First-principles data

## Ga$_2$O$_3$ with an amorphous structure, Ga atom (neighbours O at 1.82, 1.87, 1.97 and 1.98 Å; nearest metal Ga at 2.67 Å; 3.84 Å from the defect) at an O vacancy (charge +1; the missing O was bonded to 3 Ga; nearest metals Ga at 1.9 Å, Ga at 2.2 Å, Ga at 3.1 Å, Ga at 3.1 Å and Ga at 3.2 Å)
LAK on r2SCAN geometries results
remark: not checked against measurements; a learned potential made the glass; the isotropic part lacks core polarization; this form is never the stable one in HSE06
isotropic hyperfine parameter for ⁶⁹Ga: 739 MHz
⁶⁹Ga hyperfine tensor principal component with the smallest absolute value: 702 MHz
principal ⁶⁹Ga HFCC (middle in magnitude): 704 MHz
largest-magnitude principal component of the gallium-69 hyperfine interaction: 811 MHz

## In-Ga-Zn oxide (amorphous, 1:4:1 metal atomic ratio), Ga atom (neighbours O at 1.88, 1.90 and 1.98 Å; H at 2.16 Å; nearest metal Ga at 2.64 Å; 1.57 Å from the defect) at an O vacancy with one H 2.2 Å away (charge 0; as H on metal; the missing O was bonded to 3 Ga; the metals nearest to the vacant site are Ga at 1.6 Å, Ga at 1.7 Å, Ga at 2.4 Å, Ga at 3.7 Å and Ga at 3.7 Å)
r2SCAN results
remark: not checked against measurements; a learned potential made the glass; this method's Ga and In couplings were 30 to 70% too small in two measured radicals; the isotropic part lacks core polarization; this form is never the stable one in HSE06
isotropic hyperfine parameter for ⁶⁹Ga: 1616 MHz
⁶⁹Ga hyperfine tensor principal component with the smallest absolute value: 1566 MHz
principal ⁶⁹Ga HFCC (middle in magnitude): 1573 MHz
largest-magnitude principal component of the gallium-69 hyperfine interaction: 1708 MHz